Computed values

O_i^{×} in Zn3S2Te (space group R3m, #160) (24 atoms per supercell) was studied in MVS, where its calculated width of the largest electronic gap close to E_F equals 1.477 eV and its calculated gap between the highest occupied and lowest unoccupied levels equals 1.477 eV.
Within HSE06+D3(BJ), a freestanding sheet of Hf2ZrTaSe8 (space group Pm, #6) (1-layer) (remark: doubtful) is found to have a work function φ of 5.08 eV.
The (11-20) surface plane of KAgF6 (space group R-3m, #166) (11.5 Å slab) was studied in mBEEF, where its E_vac − E_CBM equals 8.37 eV.
The (100) surface plane of ThCr2Si2-type HoFe2Si2 (3.9 Å slab) was studied in PBEsol (remark: doubtful), where its distance between the top and bottom atomic planes of the slab equals 2.616 Å.
The (11-20) surface plane of Co3Ni (space group R-3m, #166) (6.1 Å slab) was studied in PBEsol, where its net magnetic moment μ equals 1.49 μ_B/atom.
Within HSE06, Zn_Au in LaAuO3 (space group P21/m, #11) (1/6 substitution) is found to have a calculated width of the largest electronic gap close to E_F of 1.986 eV, a calculated gap between the highest occupied and lowest unoccupied levels of 1.241 eV, a M_tot per cell of 1 μ_B and a largest local magnetic moment (spin contribution) of 0.259 μ_B.
Within rVV10, MnGeS4 (space group C2/m, #12) is found to have a net magnetic moment μ of 0.46 μ_B/atom.
Within LDA, a freestanding sheet of zirconium(IV) selenide (space group P-6m2, #187) (1-layer) (remark: doubtful: it includes the strain energy of another functional's geometry) is found to have a ΔH_f of -1.14 eV atom⁻¹.
HoRu2Ge2 (space group I4/mmm) was studied in PBEsol, where its net magnetic moment μ equals 0.74 μ_B/atom.
Within r2SCAN, the (010) surface of InGaAs2 (space group Amm2) (8.2 Å film) is found to have a DOS near E_F (about ±0.2 eV) of 0.335 states/eV per atom.
Within r2SCAN, a sheet of InGa2V3C3Ge3 is found to have a DOS near E_F (about ±0.4 eV) of 0.502 states/eV per atom.
Within PET-OMat-S (machine-learned potential), Y substituting for Hf (3-fold site) in Hf4BiAsP2 (space group P-6m2) (1 in 16) is found to have a substitution energy of -0.66 eV.